DFT results

At the rev-vdW-DF2 level, adsorbed RuO4 on a bare β-Mo2N (001) surface (coverage 0.69 per nm², intact) (remark: partly dissociated, with a bond stretched by over 18%; the surface is metastable, as it has a lower form) shows a shortest O(adsorbate)-Mo(surface) bond length of 1.83 Å.

According to r²SCAN+rVV10 on rescaled PBEsol geometries, cleavage along a (0001) plane doped with Te at Co sites in cobalt (P63/mmc, hexagonal) (4.78 Te per nm² or 1 per 4 primitive cells of the plane, neutral cell, cut between atomic planes 1.98 Å apart) (remark: not checked against measurements) has a change in unrelaxed cleavage energy per Te atom with respect to the pristine crystal of -1.95 eV, a maximum traction under rigid separation (estimated at the PBEsol peak-traction opening) of 26.1 GPa and a peak traction change Δσ_max/σ_max,0 relative to the pure crystal (estimated at the PBEsol peak opening) of -29.1 %.

According to r2SCAN meta-GGA, an O atom (neighbours Ga at 1.83 Å (which has 3 O), Ga at 1.87 Å (4 O), Zn at 1.89 Å (4 O); 3.31 Å from the defect) at an O vacancy (charge +1; the missing O was bonded to 3 Ga and 1 Zn; nearest metals Ga at 1.6 Å, Zn at 2.2 Å, Ga at 2.5 Å, Ga at 2.5 Å and Ga at 3.2 Å) in amorphous GaZnO_x (Ga/Zn = 5/1) (remark: not checked against measurements; a learned potential made the glass; this form is never the stable one in HSE06) has an isotropic ¹⁷O hyperfine constant a_iso of -50.2 MHz, a ¹⁷O hyperfine coupling Axx (smallest-magnitude principal value) of -38.8 MHz, a principal ¹⁷O HFCC (middle in magnitude) of -38.9 MHz and an oxygen-17 principal hyperfine parameter A of largest magnitude of -72.7 MHz.

According to transition-state theory on r²SCAN+rVV10, the reaction O-H* + Ru(tmm)(CO)3 → O-Ru(CO)3(tmm·H)* (Ru(tmm)(CO)3 = tricarbonyl(trimethylenemethane)ruthenium) at a full inhibitor layer of tris(dimethylamino)(methyl)silane (bound by SiMe(NMe2)3 + H* → SiC5H15N2* + C2H7N; 1.4 per nm²) on a-SiO2 with an OH site density of 4.1 sites/nm² (1.45 nm² cell, gas at 10 Pa) (remark: not checked against measurements; from a constrained structure, not a true saddle; one patch of a glass that a learned potential made; the product can fall back, so it assumes a further step that takes 1 s; the slab has a lower form; with estimated vibrations) has a log10 of the net rate per site in s⁻¹ at 150 °C, for this reaction in the absence of competing ones of -12.6, a log10 of the net rate per site in s⁻¹ at 250 °C, for this reaction in the absence of competing ones of -12.9 and a log10 of the net rate per site in s⁻¹ at 350 °C, for this reaction in the absence of competing ones of -13.1.

At the DFT (PBEsol) level, polar orthorhombic (Pca21) Hf0.5Zr0.5O2 with Si on 6.25% of the cation sites and uncompensated vacancies on 3.12% of the O sites (stress-free, one quasi-random Hf15Zr15Si2O62 cell) (remark: not checked against measurements; the polar phase is strongly distorted) shows an a-axis length of 5.246 Å, a unit-cell dimension along the b axis of 5.028 Å and a unit-cell parameter c of 5.033 Å.

According to HSE06-D3(BJ)//r²SCAN+rVV10, the reaction Ru(EtCp)2 → Ru(EtCp)* + EtCp* (Ru(EtCp)2 = bis(ethylcyclopentadienyl)ruthenium) on adsorbate-free amorphous Al2O3 (1.11 nm² cell) (remark: r2SCAN+rVV10 missed its lab check on barriers; one patch of a glass that a learned potential made; the saddle covers only part of the step) has a transition-state energy referenced to the reactants at infinite separation of 0.52 eV.

According to r²SCAN+rVV10, wurtzite AlN alloyed with Mg and Ta at 25% and 12.5% of the cation sites, respectively ((0001) film at -1% biaxial strain, one quasi-random Al30Mg12Ta6N48 cell, single domain) has a clamped-ion piezoelectric constant e33 of -0.51 C m⁻², a piezoelectric tensor component e33, internal-displacement contribution of 2.27 C m⁻² and a clamped-ion component C33 of the elastic tensor of 420 GPa.

According to B2GP-PLYP-D3(BJ)//ωB97X-D3(BJ), gaseous PdH2 (name: palladium dihydride) (remark: the singlet is spin-contaminated, so the true gap may differ much; a species has a lower, rearranged form) has an E(singlet) − E(triplet) of 0.44 eV.

According to r2SCAN meta-GGA, an O atom (bonded to 2 In and 1 Ga; 3.76 Å from the defect) at interstitial H (charge -1; as H on metal; nearest metals In at 1.7 Å, Ga at 2.5 Å, Ga at 2.6 Å, Ga at 3.3 Å and Ga at 3.3 Å) in amorphous mixed oxide of indium, gallium and zinc in the atomic proportions 2:2:1 (remark: not checked against measurements; a learned potential made the glass; the structure isn't a minimum in HSE06; usually not the lowest form at this charge; without the cell's charged background, about 0.2 eV higher per unit of positive charge; with the core hole its sign may differ) has an initial-state ΔBE(O 1s) vs. the O mean in the defect-free film of -0.02 eV and an initial-state O 1s core-level binding energy shift relative to the same atom in the defect-free structure of 0.07 eV.

At the r²SCAN ΔSCF level, an O atom (neighbours Zn at 1.92 Å (which has 4 O), Zn at 1.95 Å (4 O), In at 2.15 Å (6 O), Ga at 2.19 Å (5 O); 3.09 Å from the defect) at an O vacancy holding one H (charge +1; as H on metal; the missing O was bonded to 1 Ga and 2 Zn; nearest metals Ga at 1.9 Å, Zn at 2.0 Å, Zn at 2.8 Å, Zn at 3.0 Å and Zn at 3.3 Å) in amorphous mixed oxide of indium, gallium and zinc in the atomic proportions 2:1:1 (remark: not checked against measurements; a learned potential made the glass; without the cell's charged background, about 0.2 eV higher per unit of positive charge) shows an O 1s BE shift vs. mean O BE of the defect-free film of -0.17 eV.

At the HSE06 on r²SCAN geometries level, an O atom (bonded to 2 Ga and 1 Zn; 3.11 Å from the defect) at an O vacancy (charge +2; the missing O was bonded to 1 Ga and 2 Zn; nearest metals Ga at 2.5 Å, Zn at 2.8 Å, Zn at 2.9 Å, In at 3.0 Å and Ga at 3.7 Å) in InGaZnO4 (amorphous, low density, 4.75 g/cm³) (remark: such values missed their lab check; a learned potential made the glass) shows an electric quadrupole coupling constant C_Q of the O-17 nucleus of 6.42 MHz.

According to CCSD(T)//ωB97X-D3(BJ), the gas-phase dissociation BMe(NEtMe) → B(NEtMe) + CH3 (remark: not checked against measurements) has an energy required to break the bond at T = 0 K of 2.81 eV.

At the r²SCAN+rVV10//rev-vdW-DF2 level, the reaction Ir(acac)2* + H* → Ir(acac)* + Hacac* on Al/Ir-terminated IrAl(110) (Hacac: acetylacetone (enol), acac: acetylacetonate) (remark: the same calculation in rev-vdW-DF2 missed its lab check; the barrier may be far too high, as the path may not begin at the reactant's lowest pose; DFT didn't follow the whole path) shows an activation energy Ea (reference: reactants adsorbed separately) of 2.47 eV.

At the optB88-vdW//rev-vdW-DF2 level, CH3 adsorbed on the Al-terminated (001) face of θ-CuAl2 after copper preadsorption to 21.9 atoms per nm² (1.46 nm² cell) (remark: the same calculation in rev-vdW-DF2 missed its lab check on clean surfaces; the surface itself rearranges; the layer rearranges into a lower form than its reference; the layer has a lower arrangement that the search missed; the layer is metastable) shows an Ead (negative = bound) of -1.19 eV and a change in adsorbate binding energy from the clean surface (positive = weakened, negative = strengthened) of 1.11 eV.

According to HSE06 ΔSCF, a Ga atom (bonded to 2 O at 1.90 to 1.93 Å and 2 As at 2.42 to 2.47 Å; 1.0 Å into the In0.5Ga0.5As from the interface) in a stack of cation-terminated In0.5Ga0.5As(001) capped with Al2O3 (remark: atoms' shifts narrowly missed their lab check; one small model of the interface; the alloy is an ordered stand-in) has a Ga 2p chemical shift from the average binding energy in the bulk-like region of the In0.5Ga0.5As of 0.20 eV.

At the ωB97X-D3(BJ) level, gaseous C6F6 (name: hexafluorobenzene) shows a zero-point energy of 1.436 eV.

At the HSE06-D3(BJ)//r²SCAN+rVV10 level, the reaction H2(g) + Cl* → H* + HCl(g) (exchange with a surface group; the two bonds swap partners) at a surface Si atom at a step's edge on bilayer-stepped 4H-SiC(000-1), otherwise H-saturated (a neighbouring Si bears H, 2.62 nm² cell) (remark: not checked against measurements) shows an activation barrier relative to the adsorbed state of 2.56 eV, an apparent barrier referenced to separated reactants of 2.50 eV and a backward barrier from the adsorbed products of 1.83 eV.

According to CCSD(T)//ωB97X-D3(BJ), gaseous TaFCl (name: chlorofluorotantalum) (remark: not checked against measurements; a ground state's spin is unsure) has a vertical ionization energy of 8.29 eV, an adiabatic ionization energy (AIE) of 7.96 eV, a VEA of 1.51 eV, an adiabatic EA of 1.54 eV and a vertical photodetachment energy of the anion of 1.59 eV.

At the r²SCAN-D4//ωB97X-D3(BJ) level, electron-impact dissociative attachment of SiF2ClBr gas forming SiFClBr and F⁻ (remark: not checked against measurements) shows a reaction threshold energy from thermochemistry at 0 K of 3.23 eV.

At the r²SCAN+rVV10 level, a free-standing (001) slab of polar orthorhombic (Pca21) ZrO2 with 4 cation layers (polar axis c, with 1 × (OH⁻ added on the positive face and H⁺ added on the negative face) per 27 Å² cell) (remark: not checked against measurements) shows a relative polar displacement (film center/bulk, along P_bulk) of 113 %, a modulus of the in-plane polar displacement uIP (cations relative to anions, slab centre) of 0.032 Å and a mid-slab polar offset of cations from anions in the direction of the positive surface of 0.326 Å.

At the CCSD(T)//ωB97X-D3(BJ) level, gaseous ZnMe(CF3) (name: methyl(trifluoromethyl)zinc) (remark: not checked against measurements) shows an adiabatic ionization energy (AIE) of 9.84 eV, an adiabatic EA of 0.13 eV and a vertical photodetachment energy of the anion of 1.16 eV.

According to LAK + Landauer transport, an H atom in an interstitial site of the asymmetric 70° (10 -6 -4 1)/(8 -6 -2 -9) GB in hcp Ru (site ranked 2 of 112 from the most stable by a learned potential, 0.99 solute atoms per nm²) (remark: the same calculation in r2SCAN missed its lab check on pure metals' clean boundaries) has a ΔRA relative to the clean boundary of 0 fΩ m², a Sharvin-corrected specific resistance of 0.765 fΩ m², a mean electron reflection probability for incidence from the (10 -6 -4 1) grain of 51.8 %, a mean electron reflection probability for incidence from the (8 -6 -2 -9) grain of 57.6 % and a ballistic Landauer conductance per unit area of 0.7151 ×10¹⁵ S/m².

According to r2SCAN meta-GGA, O-deficient site (V_O) with 2 H added, close to the a-Al2O3/a-InGaZnO4 interface (6.6 Å into the amorphous InGaZnO4 from interface 2) (remark: one site in one model; the passivant doesn't stay bonded at the defect; this method missed its lab check) has an oxygen-hydrogen bond length, charge state +4 of 0.985 Å, an O-H stretch harmonic vibrational frequency in the +4 charge state of 3302 cm-1, an anharmonic O–H stretching frequency, charge state +4 of 2991 cm-1, a harmonic ν̃(O–D) for defect charge +4 of 2404 cm-1 and a ν_anh(O-D), charge +4 of 2241 cm-1.

At the r2SCAN meta-GGA level, an additional Ru atom in porous low-k organosilicate (SiCOH) containing two CH3 groups for every three Si (charge -1, mean over cells' lowest sites) (remark: this method missed its lab check; the glass is a bond-switching model) shows a distance between Ru and the closest atom of 1.57 Å.

According to r²SCAN-D4//ωB97X-D3(BJ), the gas-phase dissociation MeCpH → MeCp + H (parent molecule: 1-methylcyclopentadiene) (remark: not checked against measurements) has an energy required to break the bond at T = 0 K of 3.19 eV.

At the r²SCAN+rVV10 level, adsorption structure of CH3F on unterminated cubic TaN(100), distorted (coverage 0.65 per nm², reacted: split into CH3 (on Ta) and F (on Ta), 1 C-F bond opened) (remark: this method missed its lab check; the thin slab distorts; the surface is metastable, as it has a lower form; other products may be lower) shows a reactive adsorption energy relative to the gas-phase molecule (negative = exothermic) of -3.75 eV.

At the r²SCAN+rVV10 level, the reaction RuCp2 → C10H9Ru* + H* (by C-H scission, with the H going to the surface's N; RuCp2 = bis(cyclopentadienyl)ruthenium) at a full inhibitor layer of acetylacetone (enol) (bound by Hacac → C5H7O2* + ½ H2; 3.4 per nm²), less one molecule per cell, on clean TiN(100) (1.78 nm² cell) (remark: not checked against measurements) shows a transition-state energy referenced to the reactants at infinite separation of 1.73 eV, an activation energy from the adsorbed state of 2.29 eV, an increase in TS energy caused by the inhibitor, relative to the uninhibited surface, each at its best site of 1.49 eV and a reaction energy to the adsorbed products, relative to the separated reactants of 1.25 eV.

According to PBEsol at r²SCAN's lattice, the (Sc_Ga–H_i) defect complex in gallium(III) nitride (charge -1, Cs symmetry) has an average H–Ga bond length over 2 bonds to the defect H of 1.867 Å.

At the r2SCAN meta-GGA level, an H atom (neighbours In at 2.03 Å (which has 5 O); nearest O at 2.65 and 2.72 Å; H at 0.930 Å) at an O vacancy holding two H (charge +1; as H2; the missing O was bonded to 2 In, 1 Ga and 1 Zn; nearest metals Zn at 2.3 Å, In at 2.3 Å, In at 2.5 Å, Ga at 2.5 Å and In at 3.3 Å) in amorphous mixed oxide of indium, gallium and zinc in the atomic proportions 1:2:1 (remark: a learned potential made the glass; this form is never the stable one in HSE06) shows a l = 0 component of the spin population in the atom's PAW augmentation sphere of 0.059 electrons.

According to r2SCAN meta-GGA, a Si dangling bond (backed by three Si, a centre of the Pb family) with added H near the interface of Si(110)/SiO2 interface (0.8 Å into the Si from interface 2) (remark: one site in one model; a lower structure may be missing; the same calculation in HSE06 missed its lab check) has an energy of passivation with H2 molecules as the source or sink of atoms (EF midway between the Si VBM and CBM, negative if exothermic) of -1.04 eV.

According to PBEsol on r²SCAN+rVV10 geometries, a free-standing (100) slab of polar orthorhombic (Pca21) HfO2 with 6 cation layers (polar axis c, 1×2 cell, bare, doped with 2 N for O and 1 O vacancy per 51 Å² cell, dopants in the second cation layer) (remark: the same calculation in r2SCAN+rVV10 missed its lab check; the doped film is only metastable with the dopants in the middle) has a dopant segregation energy ΔE_seg from the middle of the film (negative when favoured) of -0.270 eV per N.

At the ωB97M-V//ωB97X-D3(BJ) level, gaseous InMe3(NMe3) (name: trimethyl(trimethylamine)indium) (remark: not checked against measurements) shows a vertical ionization energy of 8.42 eV and an adiabatic ionization energy (AIE) of 7.40 eV.